Relaxed structures from a DFT study of the aqueous equilibrium [Ce(C10H12N2O8)(H2O)2]⁻ ⇌ [Ce(C10H12N2O8)(OH)]²⁻ + H2O + H⁺; ligand, in any protonation state: ethylenediaminetetraacetate

They can include metastable forms and fragments. Learned potentials proposed many of the starting structures.

A dissolved species (10 C, 1 Ce, 13 H, 2 N and 9 O atoms, charge -2, doublet), relaxed in B3LYP-D4 in a continuum of water:
35
pbc="F F F"
Ce 1.476 0.421 -0.997
O 0.332 -0.41 -3.048
C -0.883 -0.797 -3.096
O -1.543 -0.941 -4.147
C -1.59 -1.055 -1.76
N -0.658 -1.323 -0.663
C -0.101 -2.677 -0.763
C 1.252 -2.824 -0.059
O 1.978 -1.778 0.018
O 1.589 -3.954 0.351
C -1.269 -1.115 0.665
C -1.433 0.351 1.032
N -0.153 1.08 1.132
C -0.383 2.526 1.032
C -0.626 2.997 -0.405
O -0.072 2.317 -1.333
O -1.3 4.031 -0.589
C 0.584 0.754 2.356
C 2.074 1.106 2.267
O 2.58 1.206 1.101
O 2.711 1.235 3.334
H -2.159 -0.139 -1.54
H -2.328 -1.869 -1.885
H -0.806 -3.438 -0.383
H 0.087 -2.915 -1.821
H -2.259 -1.608 0.718
H -0.635 -1.616 1.41
H -1.993 0.421 1.984
H -2.049 0.856 0.275
H 0.516 3.062 1.373
H -1.217 2.852 1.68
H 0.143 1.24 3.245
H 0.542 -0.332 2.53
O 3.365 0.998 -2.141
H 4.229 1.34 -1.873

A dissolved species (10 C, 1 Ce, 15 H, 2 N and 10 O atoms, charge -2, doublet), relaxed in B3LYP-D4 in a continuum of water:
38
pbc="F F F"
Ce -0.515 0.468 -1.504
O -1.709 -1.752 -1.5
C -1.401 -2.756 -0.78
O -1.886 -3.901 -0.914
C -0.434 -2.515 0.383
N 0.616 -1.512 0.143
C 1.746 -2.101 -0.591
C 1.571 -2.169 -2.114
O 0.918 -1.231 -2.672
O 2.137 -3.103 -2.725
C 1.061 -0.915 1.424
C 0.11 0.151 1.947
N 0.041 1.345 1.085
C -1.08 2.213 1.461
C -1.496 3.165 0.332
O -1.185 2.831 -0.856
O -2.151 4.185 0.64
C 1.304 2.099 1.081
C 2.28 1.747 -0.044
O 1.796 1.235 -1.104
O 3.486 2.035 0.117
H 0.006 -3.476 0.703
H -1.078 -2.166 1.205
H 2.63 -1.464 -0.44
H 1.997 -3.105 -0.206
H 2.061 -0.489 1.276
H 1.172 -1.696 2.199
H -0.907 -0.26 2.03
H 0.429 0.429 2.97
H -0.869 2.797 2.375
H -1.959 1.587 1.674
H 1.087 3.169 0.936
H 1.821 2.016 2.053
O -3.053 0.47 -0.604
O -0.885 1.257 -3.63
H -3.318 -0.407 -0.927
H -0.684 0.72 -4.409
H -3.662 1.1 -1.019

A dissolved species (10 C, 1 Ce, 13 H, 2 N and 9 O atoms, charge -2, doublet), relaxed in B3LYP-D4 in a continuum of water:
35
pbc="F F F"
Ce 0.856 -1.52 0.573
O 2.989 -0.21 0.626
C 3.105 0.995 0.225
O 4.191 1.564 -0.015
C 1.811 1.779 -0.023
N 0.665 1.233 0.708
C 0.743 1.574 2.133
C -0.055 0.618 3.025
O -0.192 -0.58 2.605
O -0.479 1.038 4.12
C -0.628 1.679 0.149
C -0.998 0.986 -1.152
N -1.175 -0.473 -1.01
C -2.441 -0.825 -0.364
C -2.44 -2.241 0.223
O -1.307 -2.756 0.502
O -3.542 -2.791 0.432
C -1.048 -1.132 -2.313
C 0.407 -1.271 -2.773
O 1.294 -1.344 -1.858
O 0.64 -1.351 -3.996
H 1.62 1.713 -1.105
H 1.978 2.847 0.209
H 1.789 1.492 2.47
H 0.425 2.616 2.321
H -0.619 2.773 -0.019
H -1.404 1.489 0.903
H -1.918 1.451 -1.555
H -0.212 1.158 -1.901
H -2.618 -0.148 0.486
H -3.301 -0.711 -1.049
H -1.64 -0.618 -3.092
H -1.438 -2.16 -2.242
O 2.003 -3.368 1.275
H 2.938 -3.505 1.482

A dissolved species (10 C, 1 Ce, 13 H, 2 N and 9 O atoms, charge -2, doublet), relaxed in B3LYP-D4 in a continuum of water:
35
pbc="F F F"
Ce -0.675 -1.511 0.896
O 1.226 -1.604 2.518
C 2.093 -0.69 2.714
O 2.929 -0.689 3.642
C 2.056 0.518 1.772
N 1.484 0.208 0.457
C 2.449 -0.545 -0.363
C 1.841 -1.558 -1.338
O 0.719 -2.078 -1.02
O 2.498 -1.865 -2.353
C 1.029 1.437 -0.223
C 0.065 1.177 -1.37
N -1.202 0.553 -0.942
C -2.077 1.508 -0.246
C -1.864 1.62 1.267
O -1.426 0.586 1.876
O -2.187 2.685 1.83
C -1.9 -0.063 -2.074
C -2.913 -1.133 -1.648
O -3.853 -1.396 -2.427
O -2.702 -1.725 -0.539
H 1.417 1.266 2.267
H 3.068 0.956 1.694
H 3.087 -1.15 0.3
H 3.121 0.136 -0.914
H 0.558 2.085 0.527
H 1.895 1.998 -0.622
H 0.533 0.523 -2.117
H -0.132 2.141 -1.877
H -3.123 1.179 -0.353
H -2.013 2.513 -0.699
H -1.163 -0.584 -2.704
H -2.403 0.684 -2.714
O -1.437 -3.373 2.017
H -0.998 -3.809 2.761

A dissolved species (10 C, 1 Ce, 13 H, 2 N and 9 O atoms, charge -2, doublet), relaxed in B3LYP-D4 in a continuum of water:
35
pbc="F F F"
Ce -1.014 1.313 -0.75
O -0.852 2.595 1.392
C -0.299 2.16 2.456
O -0.449 2.657 3.591
C 0.574 0.905 2.329
N 1.066 0.691 0.966
C 2.152 1.626 0.651
C 2.318 1.876 -0.852
O 1.273 1.755 -1.575
O 3.437 2.229 -1.276
C 1.505 -0.7 0.735
C 0.352 -1.679 0.587
N -0.51 -1.397 -0.579
C -1.818 -2.042 -0.41
C -2.744 -1.282 0.544
O -2.572 -0.02 0.631
O -3.637 -1.919 1.139
C 0.11 -1.798 -1.844
C -0.522 -1.115 -3.063
O -1.14 -0.018 -2.861
O -0.363 -1.647 -4.181
H -0.067 0.061 2.624
H 1.398 0.954 3.063
H 1.924 2.609 1.091
H 3.114 1.296 1.084
H 2.122 -0.712 -0.174
H 2.16 -1.042 1.559
H 0.76 -2.706 0.527
H -0.278 -1.649 1.486
H -2.341 -2.063 -1.379
H -1.716 -3.091 -0.078
H 0.09 -2.895 -1.984
H 1.168 -1.496 -1.844
O -2.32 2.93 -1.611
H -2.881 3.615 -1.991

A dissolved species (10 C, 1 Ce, 15 H, 2 N and 10 O atoms, charge -2, doublet), relaxed in B3LYP-D4 in a continuum of water:
38
pbc="F F F"
Ce 0.819 0.163 1.285
O 2.266 -0.132 -0.655
C 2.156 -1.026 -1.56
O 2.93 -1.147 -2.531
C 1.038 -2.058 -1.391
N -0.14 -1.589 -0.642
C -0.774 -2.703 0.073
C -0.019 -3.119 1.341
O 0.718 -2.236 1.894
O -0.203 -4.27 1.786
C -1.108 -0.903 -1.522
C -0.672 0.494 -1.934
N -0.532 1.423 -0.794
C -1.843 1.841 -0.269
C -2.439 0.932 0.81
O -1.62 0.301 1.557
O -3.68 0.906 0.939
C 0.272 2.595 -1.161
C 0.844 3.33 0.056
O 1.022 2.642 1.116
O 1.145 4.536 -0.068
H 0.75 -2.454 -2.38
H 1.506 -2.888 -0.839
H -0.917 -3.587 -0.575
H -1.772 -2.385 0.41
H -2.072 -0.857 -0.998
H -1.28 -1.496 -2.44
H 0.289 0.453 -2.462
H -1.411 0.885 -2.659
H -2.574 1.973 -1.085
H -1.736 2.821 0.222
H -0.291 3.307 -1.791
H 1.141 2.259 -1.747
O 2.697 0.374 2.744
O 0.489 0.437 4.139
H 0.321 -0.433 4.531
H 3.226 1.183 2.732
H 1.456 0.426 3.87

A dissolved species (10 C, 1 Ce, 15 H, 2 N and 10 O atoms, charge -2, doublet), relaxed in B3LYP-D4 in a continuum of water:
38
pbc="F F F"
Ce 1.024 -0.826 0.792
O 0.185 -2.109 -1.091
C -1.035 -2.244 -1.446
O -1.414 -2.915 -2.425
C -2.096 -1.594 -0.554
N -1.656 -0.392 0.172
C -2.382 -0.262 1.44
C -1.873 -1.207 2.534
O -0.669 -1.616 2.435
O -2.642 -1.48 3.479
C -1.8 0.828 -0.65
C -0.734 0.971 -1.725
N 0.635 1.083 -1.182
C 0.871 2.399 -0.565
C 0.491 2.509 0.914
O 0.547 1.444 1.612
O 0.208 3.638 1.366
C 1.638 0.813 -2.219
C 3.009 0.44 -1.645
O 3.026 -0.084 -0.481
O 4.018 0.622 -2.357
H -2.361 -2.374 0.177
H -3.004 -1.391 -1.149
H -2.23 0.756 1.832
H -3.471 -0.4 1.313
H -1.775 1.696 0.021
H -2.79 0.843 -1.144
H -0.979 1.86 -2.335
H -0.761 0.11 -2.406
H 1.95 2.619 -0.593
H 0.369 3.201 -1.135
H 1.75 1.659 -2.922
H 1.311 -0.057 -2.809
O 2.587 -0.638 3.235
O 2.316 -2.658 1.604
H 1.992 -0.755 3.991
H 3.099 -2.948 1.115
H 2.647 -1.541 2.802

A dissolved species (10 C, 1 Ce, 13 H, 2 N and 9 O atoms, charge -2, doublet), relaxed in B3LYP-D4 in a continuum of water:
35
pbc="F F F"
Ce 0.434 -1.296 -1.283
O -0.519 -2.272 0.739
C -0.246 -1.959 1.946
O -0.809 -2.448 2.946
C 0.904 -0.973 2.172
N 1.131 -0.002 1.09
C 2.555 0.335 0.988
C 3.392 -0.771 0.334
O 2.791 -1.55 -0.477
O 4.613 -0.816 0.592
C 0.31 1.214 1.264
C -1.162 1.009 0.943
N -1.413 0.651 -0.466
C -1.233 1.8 -1.366
C 0.188 2.008 -1.9
O 0.925 0.972 -2.024
O 0.526 3.158 -2.244
C -2.744 0.059 -0.635
C -2.873 -0.774 -1.916
O -1.805 -1.296 -2.377
O -4.012 -0.935 -2.403
H 0.766 -0.465 3.142
H 1.797 -1.61 2.273
H 2.993 0.598 1.968
H 2.664 1.217 0.338
H 0.729 2.002 0.624
H 0.388 1.584 2.304
H -1.703 1.938 1.208
H -1.58 0.216 1.577
H -1.846 1.648 -2.269
H -1.587 2.735 -0.897
H -2.928 -0.639 0.196
H -3.547 0.818 -0.607
O 1.014 -2.871 -2.863
H 1.887 -3.285 -2.916

A dissolved species with 12 outer waters (10 C, 1 Ce, 37 H, 2 N and 21 O atoms, charge -2, doublet), relaxed in B3LYP-D4 in a continuum of water:
71
pbc="F F F"
Ce 0.815 0.163 -0.801
O -0.337 -0.559 -2.889
C -1.578 -0.788 -2.989
O -2.192 -0.875 -4.084
C -2.395 -0.916 -1.704
N -1.572 -1.26 -0.543
C -1.222 -2.685 -0.556
C 0.047 -2.986 0.236
O 0.931 -2.072 0.28
O 0.182 -4.119 0.755
C -2.226 -0.909 0.734
C -2.209 0.581 1.035
N -0.848 1.131 1.207
C -0.867 2.59 1.048
C -0.952 3.022 -0.414
O -0.51 2.219 -1.291
O -1.406 4.163 -0.673
C -0.262 0.76 2.497
C 1.262 0.857 2.516
O 1.873 0.798 1.402
O 1.828 0.944 3.631
H -2.861 0.068 -1.547
H -3.218 -1.638 -1.858
H -2.054 -3.314 -0.193
H -1.004 -3.002 -1.588
H -3.274 -1.262 0.741
H -1.712 -1.456 1.537
H -2.815 0.767 1.942
H -2.695 1.132 0.219
H 0.075 3.014 1.428
H -1.685 3.055 1.627
H -0.68 1.356 3.328
H -0.491 -0.294 2.715
O 2.651 0.632 -2.076
H 3.58 0.722 -1.796
O 4.511 0.294 3.967
H 3.567 0.568 3.903
H 4.696 0.005 3.049
O -2.403 5.836 1.256
H -2.304 5.376 2.102
H -2.034 5.205 0.59
O 2.428 -4.833 2.175
H 2.28 -4.58 3.099
H 1.604 -4.559 1.7
O 3.562 -2.815 0.567
H 2.631 -2.53 0.41
H 3.439 -3.535 1.223
O -0.778 -0.371 -6.375
H -1.284 -0.556 -5.544
H -1.429 -0.473 -7.085
O 0.481 1.271 5.992
H 0.926 1.148 5.118
H -0.459 1.348 5.775
O -1.335 4.959 -3.302
H -1.949 5.706 -3.347
H -1.366 4.666 -2.358
O -1.892 -5.895 1.039
H -2.634 -5.549 0.522
H -1.169 -5.236 0.901
O 4.408 -0.295 1.214
H 4.186 -1.243 1.037
H 3.526 0.143 1.291
O 5.436 0.761 -1.085
H 5.701 1.67 -0.883
H 5.112 0.393 -0.223
O -4.86 -1.452 -4.252
H -3.898 -1.245 -4.15
H -5.153 -1.679 -3.357
O 1.522 2.809 -3.256
H 0.718 2.805 -2.702
H 2.036 2.04 -2.886

A dissolved species with 12 outer waters (10 C, 1 Ce, 37 H, 2 N and 21 O atoms, charge -2, doublet), relaxed in B3LYP-D4 in a continuum of water:
71
pbc="F F F"
Ce 1.056 -0.144 -0.516
O -0.033 -1.343 -2.402
C -1.298 -1.455 -2.467
O -1.955 -1.418 -3.534
C -2.054 -1.587 -1.146
N -1.157 -1.782 -0.004
C -0.646 -3.158 0.058
C 0.679 -3.245 0.817
O 1.483 -2.263 0.668
O 0.93 -4.256 1.502
C -1.792 -1.422 1.281
C -1.844 0.075 1.524
N -0.506 0.705 1.581
C -0.636 2.157 1.404
C -0.939 2.525 -0.044
O -0.407 1.806 -0.948
O -1.671 3.518 -0.276
C 0.207 0.384 2.822
C 1.726 0.476 2.695
O 2.215 0.68 1.539
O 2.409 0.301 3.732
H -2.613 -0.648 -1.018
H -2.804 -2.395 -1.236
H -1.383 -3.848 0.503
H -0.434 -3.517 -0.961
H -2.818 -1.83 1.337
H -1.224 -1.911 2.084
H -2.4 0.269 2.46
H -2.413 0.561 0.72
H 0.32 2.644 1.652
H -1.407 2.58 2.071
H -0.124 1.018 3.665
H -0.006 -0.654 3.111
O 2.753 0.682 -1.938
H 2.696 1.62 -2.173
O -0.977 2.272 -3.641
H -0.706 2.07 -2.717
H -0.621 1.549 -4.213
O 2.118 -0.852 -4.079
H 1.369 -1.283 -3.617
H 2.442 -0.23 -3.369
O 4.259 -2.277 0.639
H 3.278 -2.354 0.641
H 4.431 -1.357 0.324
O -1.934 4.767 -2.751
H -1.625 4.044 -3.33
H -1.849 4.362 -1.858
O -4.203 2.166 -1.051
H -3.411 2.676 -0.806
H -3.955 1.719 -1.893
O -0.283 0.15 -5.249
H -0.858 -0.478 -4.755
H 0.627 -0.106 -4.983
O -3.457 1.038 -3.486
H -2.624 1.558 -3.588
H -3.137 0.114 -3.479
O 4.585 0.412 0.022
H 4.012 0.54 -0.785
H 3.956 0.604 0.748
O 2.385 -3.744 3.852
H 1.931 -3.909 2.995
H 3.109 -3.106 3.644
O 1.308 -1.682 5.45
H 1.654 -0.922 4.934
H 1.587 -2.461 4.92
O -3.204 4.771 1.635
H -2.636 4.313 0.97
H -3.887 5.212 1.109
O 4.305 -1.784 3.36
H 4.37 -1.928 2.385
H 3.733 -0.992 3.46

A dissolved species with 12 outer waters (10 C, 1 Ce, 39 H, 2 N and 22 O atoms, charge -2, doublet), relaxed in B3LYP-D4 in a continuum of water:
74
pbc="F F F"
Ce 0.062 0.136 0.784
O 1.004 -0.288 -1.462
C 0.625 -1.171 -2.294
O 1.161 -1.36 -3.411
C -0.511 -2.097 -1.871
N -1.475 -1.495 -0.941
C -2.103 -2.527 -0.111
C -1.23 -3.003 1.045
O -0.229 -2.283 1.372
O -1.579 -4.044 1.645
C -2.497 -0.701 -1.654
C -2.007 0.665 -2.104
N -1.585 1.536 -0.988
C -2.739 2.017 -0.21
C -3.213 1.084 0.905
O -2.348 0.307 1.423
O -4.402 1.178 1.281
C -0.8 2.669 -1.493
C 0.07 3.32 -0.421
O 0.344 2.619 0.608
O 0.506 4.474 -0.62
H -1.013 -2.5 -2.768
H -0.011 -2.944 -1.376
H -2.428 -3.403 -0.702
H -3.004 -2.106 0.358
H -3.365 -0.589 -0.993
H -2.857 -1.248 -2.546
H -1.16 0.561 -2.793
H -2.82 1.148 -2.679
H -3.59 2.262 -0.868
H -2.46 2.948 0.309
H -1.434 3.437 -1.97
H -0.103 2.304 -2.262
O 2.367 0.298 1.474
O -0.033 0.628 3.381
H -0.801 0.154 3.774
H 2.507 1.229 1.729
H 0.772 0.243 3.788
O -5.146 -0.047 3.651
H -4.908 0.377 2.792
H -4.282 -0.373 3.973
O 3.685 -0.426 -4.012
H 2.774 -0.759 -3.832
H 4.232 -0.865 -3.321
O 2.78 1.662 -2.324
H 3.206 1.125 -3.027
H 2.072 1.054 -2.009
O 0.224 -3.125 -5.285
H 0.549 -2.497 -4.594
H 0.857 -3.038 -6.012
O 2.407 -0.586 3.905
H 3.192 -0.271 4.374
H 2.495 -0.276 2.934
O 1.186 -3.035 3.628
H 1.694 -2.217 3.832
H 0.728 -2.817 2.782
O 4.356 0.497 -0.274
H 3.906 1.019 -0.975
H 3.624 0.337 0.396
O -0.152 5.932 -2.838
H 0.082 5.392 -2.042
H 0.441 6.697 -2.8
O 5.009 -1.605 -1.841
H 4.804 -0.871 -1.199
H 5.976 -1.654 -1.869
O -1.51 -3.328 4.332
H -1.625 -3.704 3.429
H -0.538 -3.182 4.359
O 2.453 3.212 2.21
H 1.669 3.122 1.612
H 3.11 3.692 1.685
O -2.388 -0.719 3.968
H -2.12 -1.667 4.045
H -2.462 -0.514 3.006

A dissolved species with 12 outer waters (10 C, 1 Ce, 39 H, 2 N and 22 O atoms, charge -2, doublet), relaxed in B3LYP-D4 in a continuum of water:
74
pbc="F F F"
Ce 0.595 0.364 0.433
O 2.04 0.378 -1.504
C 2.023 -0.423 -2.499
O 2.805 -0.344 -3.468
C 1.03 -1.583 -2.447
N -0.177 -1.343 -1.639
C -0.645 -2.594 -1.03
C 0.185 -3.02 0.177
O 0.82 -2.102 0.8
O 0.165 -4.216 0.535
C -1.256 -0.72 -2.436
C -1.012 0.748 -2.74
N -0.95 1.599 -1.532
C -2.285 1.812 -0.944
C -2.739 0.749 0.053
O -1.833 0.115 0.69
O -3.962 0.59 0.244
C -0.321 2.887 -1.842
C 0.214 3.605 -0.606
O 0.498 2.881 0.41
O 0.397 4.837 -0.67
H 0.769 -1.889 -3.474
H 1.601 -2.414 -2.005
H -0.692 -3.423 -1.757
H -1.665 -2.445 -0.645
H -2.198 -0.842 -1.887
H -1.381 -1.254 -3.396
H -0.07 0.871 -3.29
H -1.816 1.099 -3.414
H -3.051 1.931 -1.729
H -2.278 2.747 -0.364
H -0.997 3.563 -2.396
H 0.557 2.71 -2.482
O 2.267 0.641 2.084
O 0.392 0.654 3.998
H 0.086 -0.271 3.873
H 2.831 1.427 2.052
H 1.169 0.711 3.371
O -5.874 1.985 -1.132
H -5.175 1.486 -0.642
H -6.709 1.674 -0.753
O 3.226 -1.827 2.289
H 2.513 -2.218 1.746
H 2.981 -0.854 2.257
O 2.338 -2.722 4.708
H 2.749 -2.373 3.872
H 2.564 -2.07 5.389
O 3.904 2.438 -1.106
H 3.629 2.825 -0.246
H 3.26 1.716 -1.275
O -2.677 -1.871 2.398
H -2.405 -1.141 1.791
H -1.862 -2.082 2.894
O -2.012 -5.689 -0.162
H -1.174 -5.209 0.057
H -2.003 -6.48 0.398
O -1.051 2.736 2.841
H -0.559 2.89 2.012
H -0.592 1.966 3.253
O -0.074 -2.089 3.47
H 0.299 -2.109 2.562
H 0.672 -2.39 4.037
O 2.616 -2.005 -5.642
H 2.683 -1.412 -4.853
H 3.361 -1.751 -6.205
O 3.012 3.548 1.357
H 2.992 4.522 1.241
H 2.086 3.294 1.143
O 2.286 6.194 0.776
H 2.805 6.666 0.108
H 1.572 5.733 0.267
O -3.886 -3.797 0.789
H -3.223 -4.452 0.48
H -3.389 -3.164 1.356
